Simulation summary

Compound & Space group & Case & Method & Remark & Result \\
\hline
single Na atom adsorbed on monolayer 1T-HfS$_2$ & - & - & transition-state theory on rev-vdW-DF2 with r2SCAN+rVV10's prefactor & the same calculation in r2SCAN+rVV10 missed its lab check on barriers & site-to-site jump frequency per path along the easiest direction at 25 °C 2.4e+10 s⁻¹; site-to-site jump frequency per path along the easiest direction at 100 °C 6.3e+10 s⁻¹ \\
fluorinated monoclinic HfO2(-111), with 18.3 F per nm² & - & reaction Hf* + 4 F* + 2 HCl(g) → Hf vacancy + HfF2Cl2(g) + 2 HF(g) at a top Hf atom (originally bonded to 6 F; already out on the surface, 6.3 Å from its lattice site), in a rebuilt form of the surface, 1.31 nm² cell & ωB97M-V//r2SCAN+rVV10 & r2SCAN+rVV10 missed its lab check on which materials etch; the surface has many rebuilt forms, and lower ones may exist; the surface is metastable, as it has a lower form & energy change of the overall reaction per etched atom 2.95 eV \\
HfO$_2$ & Pca2$_1$, orthorhombic & F$_\text{O}$-Ti$_\text{Hf}$ complex, charge -1, spin 1, on the O site with 3 Hf at a mean 2.10 Å, about C1 symmetry, nucleus: F with 1 Ti at 2.20 Å, 2 Hf at 2.20 to 2.23 Å and 1 O at 2.45 Å, part of the defect, 2.2 Å from the atom with the most spin & hybrid DFT (HSE06) & the electron may be partly the host's own & Voronoi atomic spin population ρ 0.035 electrons; site-projected net spin of p character (PAW sphere) 0.002 electrons \\
surface reaction CH$_3$CH$_2$OH* → CH$_3$CHOH* + H* over Ru(0001) in the presence of 2.5 adsorbed acac groups per nm² & - & 1.59 nm² cell, acac: acetylacetonate & rev-vdW-DF2 & - & carbon-hydrogen distance in the activated complex (bond being broken) 1.62 angstrom; ν‡ (magnitude of the imaginary frequency, fixed slab) 844 cm⁻¹; net charge on the adsorbate at the saddle point (Bader partitioning) -0.02 e; zero-point energy contribution to the forward activation barrier -0.14 eV \\
α-cristobalite SiO2(101) with 4.9 single silanols per nm² & - & C atom (bonded to 3 H and C; one of 2 alike) of intact adsorbed GaMe2(OiPr), coverage 0.61 per nm² & r2SCAN+rVV10 & - & d_C-H 1.09 angstrom; bond distance R(C–C) 1.52 angstrom; Δz above the uppermost heavy atom of the adsorbate-free surface 2.2 angstrom \\
polar orthorhombic Hf$_{0.5}$Zr$_{0.5}$O$_2$(001) thin film (space group Pca2_1) with silicon-terminated CoSi$_2$(001) top and bottom electrodes shorted together & - & 8 cation planes thick, ordered alloy, fluorite-type CoSi2 strained to fit the film, abrupt single-domain model, polarization counted from cubic fluorite, with 1/2 O added and 1/2 H added for each outermost cation at its top interface, at the top electrode & TASK on r2SCAN+rVV10 geometries & the same calculation in r2SCAN+rVV10 missed its lab check; the electrode is strained by up to 5.1%; an electrode reconstructed; electrons in the film probably pin an interface's barrier; includes any change in the interface's bonding & Φ$_n$(P away from electrode) − Φ$_n$(P toward electrode) 2.43 eV \\
bare buckled-dimer Ge(100)-p(2×2) + F (9.4 nm⁻²) & - & recoil ejection of F from the surface, individual trajectory of fluorine recoiling perpendicularly outward from the very top of the slab, initial kinetic energy 5.41 eV, 1 F–Ge bond to the surface, 0 K, 1.28 nm² cell & r2SCAN molecular dynamics & - & maximum restoring force on the F atom 4.04 eV/Å; height of the F atom above its initial position when the force peaks 0.44 angstrom; trajectory angle to the surface normal upon detachment of the fluorine 8 degrees; lateral KE of the ejected F as it comes clear 0.01 eV; E$_{kin}$ of the slab at the instant the ejected F clears the surface 0.20 eV; max. displacement in the slab as the F gets clear 0.45 angstrom \\
HfB2 & P6/mmm & Li migration by the vacancy mechanism, on Hf's site, paired with a vacancy of Hf & PBEsol on r2SCAN geometries & not checked against measurements; activation energies built on it missed their lab check & migration energy in the (001) plane 5.03 eV; upper limit on the migration energy for diffusion in all three dimensions 8.98 eV; highest saddle-point energy for solute jumps, relative to the most stable solute–vacancy pair 1.47 eV \\
the gas-phase dissociation CrO2(OEt)2⁻ → CrO(OEt)2 + O⁻ & - & - & ωB97M-V//ωB97X-D3(BJ) & not checked against measurements; the double hybrid and the other functionals disagree & E$_{diss}$ at 0 K 5.40 eV \\
cluster of 4 Re atoms on the clean β-Mo$_2$N(001) surface & - & prior to any reaction with the substrate & RPBE & the same calculation in r2SCAN+rVV10 missed its lab check; rests on an intact structure that is metastable against reacting with the surface & energy of the heaped or upright form relative to the flat-lying form 0.47 eV \\
non-crystalline In–Ga–Zn oxide with [In]:[Ga]:[Zn] = 1:2:1 & - & O atom (neighbours Ga at 1.90 Å (which has 4 O), Zn at 1.99 Å (4 O), Zn at 2.00 Å (5 O), In at 2.19 Å (5 O)), lower-energy rearrangement of defect-free quenched sample 5, with a broadening of 1 eV, photon energies calibrated to the peak measured for ZnO & r2SCAN with half a core hole & not checked against measurements; a learned potential made the glass & O K-edge XANES peak height (absolute cross section, peak 1 of 3) 1.32 Mb; maximum cross-section σ$_{max}$ of O K-edge absorption peak 2 of 3 0.70 Mb; peak absorption cross section σ$_{peak}$ at the oxygen K edge (3rd peak out of 3) 0.56 Mb \\
w-AlN & - & point defect Ta$_\text{Al}$, charge +1, spin 1/2, about Cs symmetry, nucleus: N with 3 Al at 1.89 to 1.90 Å and 1 Ta at 2.03 Å, 2.03 Å from the atom with the most spin & PBEsol on HSE06 geometries & - & ¹⁴N Fermi contact hyperfine constant -1.17 MHz; ¹⁴N anisotropic hyperfine constant b (A∥ = a + 2b) 2.63 MHz; ¹⁴N nuclear quadrupole coupling constant 0.51 MHz; Voronoi atomic spin population ρ 0.066 electrons \\
β-Ga2O3 & C2/m & Ca on Ga's site, charge 0, spin 1/2, on the Ga site with 6 O at a mean 2.00 Å, about C1 symmetry, nucleus: O with 3 Ga at 1.86 to 1.95 Å, 2.77 Å from the atom with the most spin & PBEsol on HSE06 geometries & - & a$_{iso}$(¹⁷O) -4.65 MHz; anisotropic ¹⁷O hyperfine coupling constant b (A∥ = a + 2b) -10.0 MHz; ¹⁷O C$_Q$ 5.98 MHz; Voronoi atomic spin population ρ 0.062 electrons \\
a-GaZnO (Ga:Zn = 2:1) & - & Zn atom (bonded to 4 O at 1.96 to 2.06 Å), melt-quench model no. 7, without defects & DFT (r2SCAN) & such values missed their lab check; a learned potential made the glass & ⁶⁷Zn quadrupole coupling constant (C_Q) 14.1 MHz; EFG tensor asymmetry 0.09 \\
AlSb (F-43m) with S on 6.25% of the Sb sites (1.1×10²¹ cm⁻³) & - & periodic array of neutral dopants, at the undoped r2SCAN+rVV10 lattice, no spin-orbit coupling & DFT (r2SCAN) & not checked against measurements; its carriers are neither clearly free nor bound & CB velocity ratio (doped/undoped, corrected for zone folding, at the E$_F$ expected for 1 e⁻ per dopant) 0.87; Bloch spectral weight of the unfolded CB where E$_F$ would lie if each dopant donated one electron 56 %; S character of the conduction band at the Fermi level corresponding to one electron per dopant 8.0 %; contribution of the replaced host atom to the conduction band before doping, at the Fermi level for one electron per dopant 3.4 % \\
Co(CO)$_3$(NO)* ⟶ Co(CO)$_3$* + NO* on Co/Si-terminated CoSi(100) with a N(CH$_3$)$_2$ areal density of 2.6 per nm² & - & simulation cell of 1.17 nm² in the surface plane & harmonic transition-state theory on optB88-vdW//rev-vdW-DF2 & the same calculation in rev-vdW-DF2 missed its lab check on clean surfaces' barriers; the layer rearranges into a higher form than its reference, and a lower one may exist; no saddle, as the path falls straight to the products; may be too fast, as any rise to the separated fragments isn't counted & log10 of the reactive uptake coefficient at 300 °C, excluding site blocking by the layer 0.0 \\